We ran DFT-PBEsol on O6Si2Ti (C222) and found that its enthalpy of formation is -2.92 eV atom⁻¹.
We ran PET-OMat-S+D3(BJ) (machine-learned potential) on Bi2S3Sb2Te3 (Cm) and found that its enthalpy of formation is -0.27 eV atom⁻¹.
We ran DFT-PBEsol on Mn2S3Sc (Immm) and found that its enthalpy of formation is -0.99 eV atom⁻¹.
When Ge2HfO8Sn (P2) is calculated with DFT-PBEsol, the enthalpy of formation is -2.17 eV atom⁻¹.